DFT results

Within r2SCAN+rVV10//rev-vdW-DF2, the reaction AlH2Cl* → AlHCl* + H* on Al/Co-terminated CoAl(110) (remark: this method puts whole depositions too far uphill; the slab's lower magnetic state isn't used) is found to have a reaction energy (each species adsorbed separately) of -0.18 eV.

An In atom (bonded to 5 O at 2.04 to 2.21 Å) in amorphous phase of In-Ga-Zn-O with 3:1:2 cation stoichiometry (defect-free, quenched sample 6) was studied in HSE06 on r2SCAN geometries (remark: such values missed their lab check, which had only other elements; a learned potential made the glass), where its quadrupole coupling C_Q of ¹¹⁵In equals -355 MHz.